Sc2Ni3Zn (space group No. 194)
functional: DFT (r2SCAN)
absorption of a small sphere in water (400 to 700 nm): 17 μm²/μm³
absorption of a small sphere in water (700 to 1350 nm): 3.9 μm²/μm³

YSc8 (space group I4/mmm)
functional: DFT (r2SCAN)
absorption of a small sphere in water (400 to 700 nm): 23 μm²/μm³
absorption of a small sphere in water (700 to 1350 nm): 7.3 μm²/μm³

CaY2Sc (space group No. 160)
functional: DFT (r2SCAN)
absorption of a small sphere in water (400 to 700 nm): 26 μm²/μm³
absorption of a small sphere in water (700 to 1350 nm): 6.2 μm²/μm³

BaCaCuGe3 (space group No. 69)
functional: DFT (r2SCAN)
absorption of a small sphere in water (400 to 700 nm): 11 μm²/μm³
absorption of a small sphere in water (700 to 1350 nm): 5.2 μm²/μm³